Crystal	Symmetry	Case	Functional	Result	expt.
orthorhombic Mo2ZrN4	Pnnm	-	r²SCAN	net moment 0.00 μB/atom	-
monoclinic SbTe2	P2_1/c	temperature: 300	Boltzmann equation in r2SCAN+rVV10	mean lattice thermal conductivity at 300 K by the Boltzmann equation in r2SCAN 1.01 W/(m K); lattice thermal conductivity in its worst direction at 300 K by the Boltzmann equation in r2SCAN 0.29 W/(m K); ratio of the best direction's lattice thermal conductivity to the worst's at 300 K by the Boltzmann equation in r2SCAN 6.95; mean width of the phonons, as a share of their frequency, at 300 K by the Boltzmann equation in r2SCAN 3.22 %; share of the lattice thermal conductivity that is tunnelling between modes at 300 K by the Boltzmann equation in r2SCAN 14.63 %	-
hexagonal AlLiSi7As2	P6_3mc	temperature: 300	Boltzmann equation in the hybrid HSE06	mean width of the phonons, as a share of their frequency, in HSE06 at 300 K 0.6 %; share of the lattice thermal conductivity that is tunnelling between modes at 300 K by the Boltzmann equation in HSE06 0.59 %	-
trigonal Sn2Sb2Se5	P-3m1	-	r²SCAN	bulk modulus 28 GPa	-
rhombohedral IrHo6O12	R-3	-	r²SCAN	volume 13.2 Å³/atom	-
orthorhombic Rh2LaNaO6	Pmn2_1	-	r²SCAN	volume 11.6 Å³/atom	-
tetragonal tungsten monophosphide	I4_1md	-	r²SCAN	density 12.32 g/cm³; energy above competing phases 45 meV/atom; cohesive energy 6.06 eV/atom; states at Fermi level 0.53 per eV per atom	WP (Pnma): density = 12.365 g/cm³ (X-ray)
PdCu4Cd4In	R3m	(10-17) surface	r²SCAN	surface energy 1.05 J/m2	-
tetragonal InPtLi2	P4/nmm	-	r2SCAN, for the best-conducting or the mean polarisation	energy of the lowest plasmon for the best-conducting or the mean polarisation 11.58 eV	-
cubic zirconium oxide	Fm-3m	-	r2SCAN+rVV10	net moment 0.00 μB/atom	-
Hf2SeS2	P3m1	-	r²SCAN	width of the hyperbolic range of photon energy 1.08 eV; chroma C* 15; lightness L* 70; redness a* -10; yellowness b* 11; least plasma energy over polarisations 1.23 eV	-
rhombohedral CdSb2I2	R-3m	-	r2SCAN+D4	shear modulus 10 GPa; Young's modulus 25 GPa	-